Calculated properties

[SCAN+rVV10] ordered Ta₀.₅Nb₀.₅Fe₂Pt (P4/mmm, no. 123), nonmagnetic calculation: calculated VBM–CBM gap = 0.00 eV
[HSEsol] C₁₈H₁₆S₂ (P2₁/c, no. 14), P = 3 GPa: calculated VBM–CBM gap = 3.15 eV
[HSE] Pd₂CrTe₄ (palladium chromium telluride) (C2/m, no. 12), moments alternating up-down-up-down: calculated VBM–CBM gap = 0.00 eV
[HSE] InWN₃ (indium tungsten nitride) (Pmc2₁, no. 26), lattice fixed to that of YWN₃: calculated VBM–CBM gap = 1.43 eV